Calculated properties

copper interstitial near the heterointerface of an amorphous SiO$_2$ film on amorphous InGaZnO$_4$, 0.2 Å into the amorphous InGaZnO4 from interface 2, bonded to 4 O at charge +3, bonded to 2 O at charge +1; TASK (remark: one site in one model; not converged with the cell's size); effective correlation energy U (negative for negative-U behavior), charge state +2 1.65 eV
a C vacancy near the interface of SiO2 on 4H-SiC(1-100), 1.2 Å into the 4H-SiC from interface 2, at a site bonded to 4 Si; HSE06 hybrid DFT (remark: one site in one model; not converged with the cell's size; this method missed its lab check); effective correlation energy U (negative for negative-U behavior), charge state +1 -0.10 eV
near-interface N vacancy in SiO$_2$/GaN(1$\bar{1}$00), 1.8 Å into the GaN from interface 2, at a site bonded to 4 Ga; HSE06 hybrid DFT (remark: one site in one model; the defect moves or rebonds away from this site; its rebonding leaves an atom further out short of a bond; not converged with the cell's size; a charge may be bound only by the small cell; this method missed its lab check); effective correlation energy U (negative for negative-U behavior), charge state +2 -1.41 eV
Ga vacancy near the interface of SiO$_2$ on polar Al$_{0.25}$Ga$_{0.75}$N, 3.9 Å into the Al0.25Ga0.75N from interface 2, the N face, (000-1), of Al0.25Ga0.75N against SiO2, at a site bonded to 4 N; HISS (remark: one site in one model; the defect moves or rebonds away from this site; not converged with the cell's size; a broken-symmetry spin state; the same calculation in HSE06 missed its lab check); effective correlation energy U (negative for negative-U behavior), charge state +2 0.38 eV